Simulation summary

According to HSE06-D3(BJ)//r2SCAN+rVV10, the reaction O-H* + ZrCp(NMe2)3 → O-Zr(C5H5)(NMe2)2* + HNMe2 (with further changes of bonds; ZrCp(NMe2)3 = (cyclopentadienyl)tris(dimethylamido)zirconium) on amorphous SiO2 with 4.1 OH per nm² (1.45 nm² cell) (remark: not checked against measurements; one patch of a glass that a learned potential made; other bonds change too; the slab has a lower form) has an energy of the separated products relative to the separated reactants of -2.28 eV.
According to harmonic transition-state theory on r2SCAN+rVV10//rev-vdW-DF2, the reaction Al(acac)I2* → Al(acac)I* + I* on Al-terminated θ-CuAl2(001) (acac: acetylacetonate) (remark: the same calculation in rev-vdW-DF2 missed its lab check on barriers) has a reactive sticking coefficient at 300 °C (log10) of 0.0.